InGaZnO4 (amorphous, quench rate = 3 K/ps), O atom (bonded to 1 Ga and 3 Zn; 3.37 Å from the defect) at an O vacancy (charge 0; the missing O was bonded to 1 In, 1 Ga and 2 Zn; nearest metals Ga at 1.7 Å, Zn at 1.7 Å, In at 2.6 Å, Zn at 2.8 Å and Ga at 3.7 Å) / HSE06 on r²SCAN geometries (remark: such values missed their lab check; a learned potential made the glass; the sign means little, as η is near 1) / electric quadrupole coupling constant C_Q of the O-17 nucleus: -2.11 MHz